Calculated properties

orthorhombic Ba₂Sb₂O₇ (space group Imma) by r2SCAN → hole mass (along c) 1.2 m_e, hole mass (along b) 1.9 m_e, hole mass (along a) 4.8 m_e
monoclinic MgMo₂O₄ (space group Cm) by r2SCAN+U → hole mass (along b) 1.6 m_e, hole mass (along a) 6.8 m_e
In3CrF6 (space group P4/mnc) by r2SCAN+U → hole mass (in the ab plane) 2.0 m_e, hole mass (along c) 2.0 m_e
monoclinic Rb₃KAg₂As₂ (space group Pm) by r2SCAN+rVV10 → hole mass (at 4° from [101]) 2.5 m_e, hole mass (along b) 4.0 m_e, hole mass (at 3° from [10−1]) 10 m_e
monoclinic Rb₂CdThSe₄ (space group P2/m) by r2SCAN+rVV10 → hole mass (along b) 0.39 m_e, hole mass (at 4° from the normal to the bc plane) 1.9 m_e, hole mass (at 4° from c) 5.8 m_e
hexagonal Rb₆CaO₄ (space group P6₃mc) by r2SCAN → hole mass (in the ab plane) 4.9 m_e, hole mass (along c) 3.2 m_e
RbBaZnF6 (space group Imma) by r2SCAN → hole mass (along b) 1.9 m_e
monoclinic La₃YN₄ (space group P2/c) by r2SCAN → hole mass (at 3° from [101]) 0.51 m_e, hole mass (along b) 0.54 m_e, hole mass (at 3° from [10−1]) 1.9 m_e